r2SCAN gives NbSb3O10 (Cm) (remark: doubtful: it includes the strain energy of another functional's geometry) a mixing enthalpy with respect to Cmcm Sb2O5 and Cmcm Nb2O5 of 7.476 meV per atom.

RPBE gives NbSbO5 (Cmc2_1) (remark: doubtful: it includes the strain energy of another functional's geometry) a mixing enthalpy with respect to Cmcm Sb2O5 and Cmcm Nb2O5 of 14.14 meV per atom.

PBEsol predicts that Nb3SbO10 (Cm) has a mixing enthalpy with respect to Cmcm Sb2O5 and Cmcm Nb2O5 of 16.41 meV per atom.